DFT results

Formula	Case	Theory	Remark	Position of the band's lowest-lying mode in the harmonic approximation [cm-1]	Maximum harmonic wavenumber among the band's modes [cm-1]
α-cristobalite SiO2(101) with 4.9 single silanols per nm²	band of the O-H stretch of weakly hydrogen-bonded OH bonded to Si (the lower in wavenumber of 2 such; 3 modes per cell) at the reacting site before the step O-SiMe3* + BCl3 → O-BCl2* + SiMe3Cl (earlier: SiMe3(NMe2) binds at O-H and loses NMe2 as HNMe2), 1.6 nm² cell	r2SCAN+rVV10	such values missed their lab check in r2SCAN+rVV10	3689	3697